First-principles data

| compound | space group | method | c33 [GPa] | c44 [GPa] | Voigt-Reuss-Hill Poisson ratio ν_VRH | vL (polycrystal) [km/s] | shear sound speed (polycrystalline) [km/s] | Debye temperature from elastic constants [K] |
|---|---|---|---|---|---|---|---|---|
| CaSr4O5 | I4/m | HSE06 | 180.4 | 60.33 | 0.234 | 6.131 | 3.615 | 468.8 |